DFT results

| Formula | Symmetry | Functional | Energy above hull [meV/atom] | Cohesive energy [eV/atom] | Density [g/cm³] | Formation energy with spin-orbit coupling [eV/atom] |
|---|---|---|---|---|---|---|
| RbTaN2 | I-42d | r2SCAN | 0.0 | 5.68 | 6.22 | -1.103 |